Computed values

AlOs (Pm-3m), P interstitial defect (P_i), lowest-energy site, P coordinated by 2 Al and 4 Os | DFT-r2SCAN | net Bader charge of phosphorus -0.78 e | phosphorus atomic volume V from Bader partitioning 12.9 Å³
AuAl2 (Fm-3m), interstitial P, most stable site, P takes a site of Au and pushes that atom out, P next to 8 Al, host Au displaced off the lattice sites | DFT-r2SCAN | net Bader charge of phosphorus -2.39 e | phosphorus atomic volume V from Bader partitioning 30.4 Å³
ZB indium monophosphide, Be–P complex (Be_In–P_In), charge -1, atom: P with 4 P at 2.29 to 2.85 Å, part of the defect | DFT-r2SCAN | P Bader charge q (ground state) 0.13 e | shift in the QTAIM atomic charge of P from its value in the defect-free crystal 0.95 e
hafnium(IV) silicate (HfSiO4) (I41/amd), B–P complex (B_Si–P_Si), charge 0, atom: P with 4 O at 1.54 Å, part of the defect | DFT-r2SCAN | P Bader charge q (ground state) 3.75 e